Within DFT-r2SCAN, LaPd2Sn in P2/m is found to have a magnetic moment of 0.00 μB/atom.